Simulation summary

When the gas-phase reaction SiH3N(CH3)2 + CH3CH(CH3)OH → SiH3OCH(CH3)2 + HN(CH3)2 is calculated with ωB97M-V//ωB97X-D3(BJ) (remark: this method missed its lab check on activation energies), the activation enthalpy at 298 K (from separated reactants, singlet path) is 50.8 kJ/mol. When Co at an interstitial site (Co_i) in zinc-blende SiGe (an ordered alloy, charge 0, spin 3/2, about Td symmetry, nucleus: Co with 4 Si at 2.44 to 2.45 Å and 6 Ge at 2.80 to 2.81 Å, part of the defect and with the most spin) is calculated with PBEsol on HSE06 geometries (remark: transition-metal guests' couplings missed their lab check; not a gapped ground state in this method; the orbital term is left out, and may be large), the isotropic ⁵⁹Co hyperfine coupling a is 215 MHz and the axial ⁵⁹Co hyperfine coupling b (A∥ = a + 2b) is 0.00 MHz. We ran optB88-vdW//rev-vdW-DF2 on the reaction Zr(C2H5)CpCl2* + H* → ZrCpCl2* + C2H6* on Al-terminated D023-ZrAl3(110) (remark: the same calculation in rev-vdW-DF2 missed its lab check; a bond is so stretched that an adsorbate may be little more than its pieces; the barrier may be far too high, as the path may not begin at the reactant's lowest pose; the path may not begin at the reactant's pose) and found that its activation barrier from the separately adsorbed reactants is 0.71 eV. We ran HSE06+rVV10 on r²SCAN+rVV10 geometries on one Ga atom on free-standing monolayer InSe with one Se vacancy in the upper face (remark: the same calculation in r2SCAN+rVV10 missed its lab check) and found that its energy relative to the free atom (at the transition state for passing through) is -0.33 eV and its energy relative to an adatom on the pristine sheet (at the transition state for passing through) is 0.74 eV. When N at the O position (N_O) in sapphire (Al2O3) (N↑ − N↓ equivalent to 0 μB at q = +1 and 1 μB at q = 0) is calculated with DD-r²SCAN (remark: the spin is unsure), the mass-weighted displacement ΔQ between the charge states (+1/0) is 3.89 amu^½ Å and the largest displacement of an atom between the charge states (+1/0) is 0.73 Å. When an In atom (bonded to 5 O; 2.73 Å from the defect) at interstitial H (charge -1; as a hydroxyl; nearest metals In at 2.5 Å, In at 2.6 Å, In at 2.6 Å, In at 2.7 Å and In at 3.0 Å) in a-In2O3 is calculated with LAK on r²SCAN geometries (remark: such values missed their lab check, which had only other elements; a learned potential made the glass; it may ionize in a larger cell; metals trap two of the electrons, and in HSE06 such forms are almost never as stable as charge +1; includes a lasting rearrangement of the glass), the quadrupole coupling C_Q of ¹¹⁵In is -205 MHz. When the elementary step CH3OH* ⟶ CH3O* + H* on a Rh(211) surface precovered with hexafluoroacetylacetonate at 1.7 nm⁻² (1.78 nm² cell, hfac: hexafluoroacetylacetonate) is calculated with harmonic transition-state theory on r²SCAN+rVV10//rev-vdW-DF2 (remark: the same calculation in rev-vdW-DF2 missed its lab check on clean surfaces' barriers; the layer has a lower arrangement that the search missed; the search may have missed a lower arrangement of the layer; any barrier to entering the layer is left out; the slab's lower magnetic state isn't used), the log10 of the reaction probability per collision from the gas (300 °C, if the layer doesn't block it) is -0.3. We ran DFT (PBEsol) on the band of the Si-N stretch of NH2 bonded to Si (2 modes per cell) at the reacting site after the step N-H* + Mo(NtBu)2(NMe2)2 → N-Mo(NtBu)2(NMe2)* + HNMe2 on β-Si3N4(0001) with 6.0 NH2 and 6.0 NH per nm² (1.5 nm² cell) (remark: such values missed their lab check in r2SCAN+rVV10; the product may have lower forms) and found that its harmonic wavenumber (intensity-weighted mean) is 835 cm-1. When silicon-doped InSb (F-43m) with a dopant concentration of 9.0×10²⁰ atoms/cm³ (6.25% of the antimony replaced) (host at its undoped r2SCAN+rVV10 lattice constants, with regularly spaced neutral dopants) is calculated with DFT (r2SCAN) (remark: not checked against measurements), the change from spin-orbit coupling in the Fermi level's depth in the band (undoped host with as many holes in rigid bands) is 0.196 eV. We ran HISS on Mg at the Sn position (Mg_Sn) in rutile SnO2 (N↑ − N↓ equivalent to 3 μB at q = +1 and 2 μB at q = 0) (remark: the same atoms are lower as another defect; the spin is unsure; from an extrapolated curve; such barriers missed their lab check, and real ones can be far lower) and found that its classical capture barrier from the configuration-coordinate curves (electron capture at charge +1) is 0.48 eV. We ran PBEsol ΔSCF on r²SCAN+rVV10 geometries on a C atom (bonded to 3 H and C) of intact adsorbed (1,5-cyclooctadiene)(ethylcyclopentadienyl)iridium on bare Ir(111) (coverage 0.63 per nm²) (remark: its lab check passed, but had no case like this; partly dissociated, with a bond stretched by over 18%; a charge-transfer final state, so the main line may lie higher) and found that its core-level C 1s binding energy (from the Fermi level, calibrated to one measured line) is 284.62 eV. When La at the Hf position (La_Hf) in ferroelectric orthorhombic HfO2 (charge +1, spin 1, about C1 symmetry, nucleus: O with 3 Hf at 2.13 to 2.24 Å and 1 O at 2.29 Å, with the most spin) is calculated with hybrid DFT (HSE06) (remark: a lower, rearranged state exists; the defect's images may have set the spin's place; the electron may be partly the host's own), the principal ¹⁷O hyperfine value (smallest in size) is 17.4 MHz, the principal ¹⁷O hyperfine value (middle in size) is 18.1 MHz, the principal ¹⁷O hyperfine value (largest in size) is -120 MHz and the core-polarization part of the isotropic ¹⁷O hyperfine coupling is 39.5 MHz.